Simulation summary

With LAK on r²SCAN geometries, we obtain for interstitial H (charge 0; as H on metal; nearest metals Zn at 1.7 Å, In at 2.2 Å, Ga at 2.7 Å, Ga at 3.1 Å and Ga at 3.2 Å) in InGaZnO4 in the amorphous state (remark: not checked against measurements; a learned potential made the glass; the structure isn't a minimum in HSE06; this form is never the stable one in HSE06) an rms EPR linewidth ΔB_rms (whole pattern, In, Ga and H hyperfine structure) of 17.9 mT, a standard deviation σ of the entire In, Ga and H hyperfine pattern in ESR after removing the nucleus with the largest contribution of 13.1 mT and a normalized participation ratio of the spin density (~170-atom cell) of 0.056.